## Sc2PBr (P4/mmm, no. 123)
DFT-LDA results
cell volume per atom: 18 A^3/atom

## stannite-type Cu2MnSnS4
DFT-LDA results
cell volume per atom: 19 A^3/atom

## MgZr2O5 (Cmcm, no. 63)
DFT (PBEsol) results
cell volume per atom: 13 A^3/atom

## W3MoS4Se4 (P3m1, no. 156)
PBE+D3(BJ) results
cell volume per atom: 19 A^3/atom